DFT results

## NbMoCu6 [P4/mmm]
HSE06 results
remark: without LO-TO splitting
top optical phonon: 249 cm-1

## ordered GaAs0.25Sb0.75 [Pmm2]
r2SCAN results
remark: without LO-TO splitting
top optical phonon: 245 cm-1

## TiNbNi2Zn2 [P-3m1], pressure: 5 GPa
HSE06 results
remark: without LO-TO splitting
top optical phonon: 324 cm-1

## Li2CdF6 [Fm-3m]
LDA results
remark: without LO-TO splitting
top optical phonon: 545 cm-1

## BaCu2S2 [I41/amd]
r²SCAN+D3(BJ) results
remark: without LO-TO splitting
top optical phonon: 397 cm-1

## KZn2BO3Cl2 [R32], biaxially strained by +0.75% in the (0001) plane
HSE06 results
remark: without LO-TO splitting
top optical phonon: 1272 cm-1

## BaGa4Ge3 [P4/mmm]
PBEsol results
remark: without LO-TO splitting
top optical phonon: 219 cm-1

## GeSeS [P2/m]
r²SCAN+D3(BJ) results
remark: without LO-TO splitting
top optical phonon: 360 cm-1